With PBE, we obtain for NbTa<sub>2</sub>CN<sub>2</sub> (#8) (Cm chemical order, 56% hetero-pairs) a V/N of 11.8 Å^3/atom.